DFT results

Calculations on θ-Al2Cu(101) (I4/mcm, no. 140) (slab thickness = 3.8 Å) with PBE yield a density of states within about 0.2 eV of the Fermi level of 0.508 states/eV per atom.
With PBE, we obtain for AgS(010) (C2/c, no. 15) (slab thickness = 8.5 Å) a density of states within about 0.2 eV of the Fermi level of 0.637 states/eV per atom.
With LDA, we obtain for AuCu2In2Ni(11-20) (P3m1, no. 156) (slab thickness = 8.8 Å) a density of states within about 0.2 eV of the Fermi level of 0.407 states/eV per atom.
Calculations on C3Ta2V(010) (Immm, no. 71) (slab thickness = 6.5 Å) with PBE yield a density of states within about 0.2 eV of the Fermi level of 0.461 states/eV per atom.
With r2SCAN+SOC, we obtain for L12 Pt3Ti a density of states within about 0.2 eV of the Fermi level of 0.351 states/eV per atom and a mean Fermi velocity of 2.671 10⁵ m/s.
Calculations on C3NbTa2(001) (I4/mmm, no. 139) (slab thickness = 13.3 Å) with PBEsol yield a density of states within about 0.2 eV of the Fermi level of 0.299 states/eV per atom.
With PBE, we obtain for Ge2NiTi (Pmn21, no. 31) a density of states within about 0.2 eV of the Fermi level of 0.486 states/eV per atom, a shear modulus (Hill average) of 37.00 GPa and a Young's modulus (Hill average) of 99.64 GPa.
With RPBE, we obtain for NbO4Ti (I-4m2, no. 119) a density of states within about 0.2 eV of the Fermi level of 0.552 states/eV per atom, a spin polarisation near the Fermi level of 65.65 % and a largest spin moment on one atom of 0.415 μB.